WTe2, sheet / HSEsol (remark: doubtful: the step to a band edge, which was taken from another method's bands, may not hold here) / ionization potential 5.10 eV
InBi$_{2}$SbSe$_{6}$, isolated sheet / r²SCAN (remark: doubtful) / ionization potential 5.70 eV
ZnSnSSe, isolated sheet / HSE06 (remark: doubtful) / ionization potential 5.09 eV
ordered Cd$_{0.5}$Zn$_{0.5}$Br$_{2}$, isolated sheet / PBEsol / ionization potential 7.26 eV
PtSe$_{2}$, isolated sheet, +0.5% in-plane uniaxial strain perpendicular to the shortest lattice vector / LAK / ionization potential 6.01 eV
GaAsP2, sheet, +1.5% uniaxial strain along a shortest lattice vector / WC (remark: doubtful) / ionization potential 5.64 eV
Sc$_{2}$SbAsSe$_{3}$Te$_{3}$, isolated sheet / PBE (remark: doubtful) / ionization potential 5.04 eV
Bi$_{4}$Sb$_{2}$Te$_{9}$, isolated sheet / PBEsol / ionization potential 5.17 eV